r2SCAN+rVV10 predicts that the reaction O-H* + Hf(NEtMe)4 → O-Hf(NEtMe)3* + HNEtMe (first ligand exchange) on hydroxylated monoclinic ZrO2(-111), with 2.3 terminal OH, 2.3 bridging OH and 2.3 H2O per nm² (in-plane supercell area 1.33 nm²) (remark: not checked against measurements) has an overall reaction energy, from separated reactants to separated products of -1.76 eV, a reaction energy at the most stable site found, from separated reactants to separated products of -2.63 eV, a ΔE$_{rxn}$ from the separated reactants to the adsorbed products, prior to desorption of -2.33 eV and an E$_{des}$ (product) of 0.57 eV. optB88-vdW//rev-vdW-DF2 gives the conversion of adsorbed CCHOH and adsorbed oxygen into adsorbed CCHO and adsorbed OH on Ru(0001) (remark: not checked against measurements) a reaction energy relative to isolated adsorbed species, without coadsorbate interactions of 0.56 eV.